First-principles data

Formula & Space group & Method & Surface energy γ [J/m2] \\
\hline
Ge$_{2}$Te$_{3}$(01$\bar{1}$5) slab & R$\bar{3}$m & r2SCAN+rVV10 & 0.28 \\
YSc$_{2}$S$_{4}$(111) slab & Cmmm & r²SCAN & 0.64 \\